DFT results

| crystal | case | method | remark | result |
|---|---|---|---|---|
| NH2 on Ru(10-15) | - | rev-vdW-DF2 | - | d(N_ads–Ru_surf), shortest 2.10 Å; adsorbate N–H bond length 1.02 Å |
| SiH2(NMe2)2 adsorbed on bare RuAl(110) | undissociated, 1.00 molecules/nm² | rev-vdW-DF2 | at best metastable, as a reacted form is lower in r2SCAN+rVV10 | length of the shortest adsorbate-to-surface N-Ru bond 2.18 Å |